Simulation summary

Task: estimate the ωB97M-V/SMD//B3LYP-D4 with 12 explicit outer waters result for aqueous [Te(H2PO4)(OH)3(H2O)] (square pyramidal, singlet, ligand bound by 1 phosphoryl O, protonated at phosphoryl O ×2; ligand, in any protonation state: phosphate).
Answer: total intrinsic atomic orbital charge on the outer waters 0.17 e

Task: estimate the ωB97M-V/SMD//B3LYP-D4 with 12 explicit outer waters result for aqueous [TiF(OH)(H2O)4]⁺ (octahedral, doublet).
Answer: total intrinsic atomic orbital charge on the outer waters 0.37 e

Task: estimate the ωB97M-V/SMD//B3LYP-D4 with 12 explicit outer waters result for [Ir(NH3)3(H2O)3]⁴⁺ in the aqueous phase (octahedral, S = 1/2) (remark: a species often fell apart among outer waters).
Answer: total intrinsic atomic orbital charge on the outer waters 0.96 e

Q: What does ωB97M-V/SMD//B3LYP-D4 with 12 explicit outer waters give for aqueous [Cd(C3H2O4)(OH)(H2O)4]⁻ (octahedral, singlet, ligand bound by 1 carboxyl O; ligand, in any protonation state: malonate)?
A: The total intrinsic atomic orbital charge on the outer waters is -0.34 e.